Computed values

DFT-PBEsol run on Sc4TiSe3 (#65) (remark: not the ground state) finished: volume = 20 Å^3/atom
DFT-HSE06 run on NiAuPd3Al (#187) (remark: doubtful) finished: mean density of states in a window of roughly ±0.2 eV centred on E_F = 0.261 states/eV per atom
HSE06+D3(BJ) run on TiVHf2S8 (#164) finished: computed E_g = 0.3 eV
CHGNet 0.3.0 (machine-learned potential) run on FeCo4Pt8 (C2/m), at 8 GPa finished: volume = 13 Å^3/atom
MACE-MPA-0 (machine-learned potential) run on MnCu4Hg5 (P4/mmm), +1.2% biaxial strain in the (001) plane finished: volume = 17 Å^3/atom
RPA@r2SCAN run on B1-MoN (Fm-3m) finished: formation energy = 0.0 eV atom⁻¹; vs lab value: MoN (phase not stated): formation enthalpy = -17 kcal/mol, or -0.369 eV/atom
DFT (LDA) run on LiBSe2 (I-42d) finished: harmonic mean of the directional hole effective masses = 0.356 m₀, 50th-percentile optical transition energy = 5.804 eV
SCAN run on Lu2SiSe (#166) finished: mean density of states in a window of roughly ±0.2 eV centred on E_F = 0.162 states/eV per atom, average band velocity magnitude at E_F = 5.771 10⁵ m/s